First-principles data

WC predicts that orthorhombic PtNiSi2 (Pmn2_1) has an atomic volume of 13.6 Å³/atom.

DFT-PBE gives In2GaAl2Sb5 (R3m) an atomic volume of 32.6 Å³/atom.